the protonolysis reaction MoF5 + CH3CH(CH3)OH → Mo(CH3CH(CH3)O)F4 + HF in the gas phase was studied in r²SCAN-D4//ωB97X-D3(BJ) (remark: the same calculation in ωB97M-V missed its lab check on activation energies; the saddle lies below the separated products), where its activation enthalpy at 298 K relative to the separated reactants on the doublet surface equals -42.3 kJ/mol.
Within LAK on r²SCAN geometries, an O atom (bonded to 2 In and 1 Ga; 2.88 Å from the defect) at an O vacancy with one H 3.5 Å away (charge -1; as H on metal; the missing O was bonded to 3 In and 1 Ga; the metals nearest to the vacant site are In at 1.6 Å, In at 1.8 Å, In at 2.2 Å, Zn at 3.5 Å and Ga at 3.6 Å) in amorphous InGaZnO4 (a-InGaZnO4) (remark: such values missed their lab check; a learned potential made the glass; metals trap two of the electrons, and in HSE06 such forms are almost never as stable as charge +1) is found to have a ¹⁷O C_Q of 3.65 MHz.
Within PBEsol on HSE06 geometries, a Ge-for-Al substitution paired with a Ca-for-Al substitution in wurtzite aluminum nitride (charge +1, spin 1/2, about C1 symmetry, nucleus: Al with 4 N at 1.86 to 1.90 Å, 1.9 Å from the atom with the most spin, the lower in isotropic coupling's size of 2 such) (remark: the isotropic part lacks core polarization) is found to have a ²⁷Al isotropic hyperfine coupling constant of -19.7 MHz and a ²⁷Al dipolar hyperfine coupling b (A∥ = a_iso + 2b) of 0.44 MHz.
A Ge vacancy paired with a substitutional As atom in diamond-cubic germanium (at the measured lattice, charge 0, spin 1/2, about Cs symmetry, nucleus: Ge with 4 Ge at 2.44 to 2.48 Å, 2.48 Å from the atom with the most spin, mean of 2 alike) was studied in r²SCAN on HSE06 geometries (remark: probably depends on the cell's size; sensitive to the k-mesh; rough, as it's sensitive to the k-mesh; the isotropic part lacks core polarization), where its isotropic hyperfine coupling A_iso of the ⁷³Ge nucleus equals -7.87 MHz and its b(⁷³Ge) (hyperfine tensor with A∥ = a + 2b) equals -2.28 MHz.
Within r²SCAN on r²SCAN+rVV10 geometries, a C atom (bonded to O and Mo, and to O and 2 Cu of the surface) of intact adsorbed Mo(CO)6 on bare Cu2O(111) (coverage 0.81 per nm²) (remark: another termination may be more stable; the surface is metastable, as it has a lower form; partly dissociated, with a bond stretched by over 18%; includes a rearrangement of the slab; a bond of the surface opens) is found to have a Bader atomic charge q(C) in the electronic ground state of 1.21 e.
A Zn atom (bonded to 4 O at 1.90 to 2.04 Å) (the lower in coupling of 2 such) in amorphous Ga-Zn-O with Ga:Zn = 1:1 (pristine, quenched model 8) was studied in HSE06 on r²SCAN geometries (remark: such values missed their lab check; a learned potential made the glass), where its ⁶⁷Zn quadrupolar coupling constant C_Q equals -22.8 MHz.
the reaction Rh(cod)(Cp)* → Rh(cod)* + (Cp)* on Rh(211) precovered with 11.2 H per nm² (1.78 nm² cell, cod: 1,5-cyclooctadiene) was studied in r²SCAN+rVV10//rev-vdW-DF2 (remark: the same calculation in rev-vdW-DF2 missed its lab check on clean surfaces' barriers; the barrier may be too high, as the path starts above the reactants' lowest state; the slab's lower magnetic state isn't used), where its transition-state energy referenced to the vapor-phase reactant equals -2.13 eV and its ETS(covered) − ETS(clean), both relative to the gas phase equals 1.32 eV.
An interstitial H atom paired with an O vacancy in HZO (space group Pc) (O site, CN = 2 Hf + 2 Zr, ⟨d⟩ = 2.19 Å, M = 1 μB (q = 0) and 0 μB (q = -1), metastable geometry for q = 0) was studied in r2SCAN (remark: one charge is never the lowest (negative U); such values missed their lab check), where its Franck–Condon relaxation energy in charge state 0 after a vertical transition from charge state -1 equals 0.98 eV and its Franck–Condon relaxation energy in charge state -1 after a vertical transition from charge state 0 equals 0.78 eV.